compound; system; functional; remark; ΔE_rxn per molecule (vs uncoated surface + gas, negative if favourable) [eV]
pristine (101) face of TiO2 in the anatase structure; ordered monolayer of the alcohol C12H26O (R-OH → RO* + H*, R = dodecyl, H* on a surface anion), 5.17 molecules/nm², 2 per cell; BEEF-vdW on rev-vdW-DF2 geometries; "not checked against measurements; protons moved, so the layer isn't quite the equation's product"; -1.38